Simulation summary

| Compound | Symmetry | System | Method | Remark | Result |
|---|---|---|---|---|---|
| zinc-blende GeSi | F-43m | interstitial F, ordered model, charge -1, no free-carrier scattering | HSE06 (partly with r2SCAN force constants) + T-matrix and Boltzmann transport | the same calculation in r2SCAN missed its lab check on dopants that give free carriers; the real, disordered material conducts heat much less well | critical defect concentration for a 10% drop in κL at 300 K 1.9e+19 per cm³; critical defect concentration for a 50% drop in κL at 300 K 2.8e+20 per cm³ |
| a free-standing (100) film of 4 cation layers cut from polar orthorhombic (Pca21) ZrO2 | - | polar axis c, bare | LDA on r2SCAN+rVV10 geometries | not checked against measurements | energy of the parent bulk crystal relative to the bulk monoclinic (P21/c) phase 40.1 meV per cation |
| amorphous InGaZnO4 (cooled at 270 K/ps) | - | Ga atom (bonded to 5 O; 3.48 Å from the defect) at interstitial H (charge -1; as a hydroxyl; nearest metals Ga at 2.5 Å, Zn at 2.6 Å, Zn at 2.7 Å, In at 2.7 Å and Zn at 2.8 Å) | HSE06 on r2SCAN geometries | such values missed their lab check; a learned potential made the glass; it may ionize in a larger cell; metals trap two of the electrons, and in HSE06 such forms are almost never as stable as charge +1; includes a lasting rearrangement of the glass; the sign means little, as η is near 1 | ⁷¹Ga quadrupolar coupling constant C_Q -12.7 MHz |
| amorphous 1:1:4 indium-gallium-zinc oxide | - | O atom (bonded to 1 In, 1 Ga and 2 Zn at 1.86 to 2.46 Å), defect-free, melt-quenched sample 4 | LAK on r2SCAN geometries | such values missed their lab check; a learned potential made the glass | ¹⁷O C_Q -2.92 MHz |